Calculated properties

Task: estimate the r2SCAN result for Cs4PtAu2 (Pnma).
Answer: net magnetic moment μ 0.00 μ_B/atom

Q: What does r²SCAN+rVV10 give for SbB2O3F3 (P-1)?
A: The formation energy per atom is -2.53 eV atom⁻¹.

Q: What does r²SCAN+U give for TiSbO2 (C2/c)?
A: The cell volume per atom is 16.5 Å³ per atom.

Q: What does r2SCAN give for TaRh3Si (P6_3/mmc)?
A: The cell volume per atom is 15.2 Å³ per atom.